DFT results

β-sodium aluminate by DFT (r2SCAN) (remark: without LO-TO splitting) → top optical phonon 876 cm⁻¹
palladium silicide (P-62m, no. 189) by DFT (r2SCAN) (remark: without LO-TO splitting) → top optical phonon 356 cm⁻¹
L12 GeNi3 (Pm-3m, no. 221) by DFT (r2SCAN) (remark: without LO-TO splitting) → top optical phonon 297 cm⁻¹
BaMg5As4 (P-3m1) by DFT (r2SCAN) (remark: without LO-TO splitting) → top optical phonon 291 cm⁻¹
Y3CrO6 (R-3) by r2SCAN+U (remark: without LO-TO splitting) → top optical phonon 634 cm⁻¹
TiW3 (P4/mmm) by DFT (r2SCAN) (remark: without LO-TO splitting) → top optical phonon 305 cm⁻¹
Fe3O8Si2 (P21/c, no. 14) by r2SCAN+U (remark: without LO-TO splitting) → top optical phonon 1028 cm⁻¹
AgO3Te (P21/m, no. 11) by DFT (r2SCAN) (remark: without LO-TO splitting) → top optical phonon 760 cm⁻¹
Ca12Bi4PN3 (Im-3m) by r2SCAN+rVV10 (remark: without LO-TO splitting) → top optical phonon 467 cm⁻¹
Al2CuIr (Cmme, no. 67) by DFT (r2SCAN) (remark: without LO-TO splitting) → top optical phonon 514 cm⁻¹
PrRbTe4 (P4/nbm, no. 125) by r2SCAN+rVV10 (remark: without LO-TO splitting) → top optical phonon 181 cm⁻¹
BaBi2O4 (C2/m, no. 12) by r2SCAN+rVV10 (remark: without LO-TO splitting) → top optical phonon 662 cm⁻¹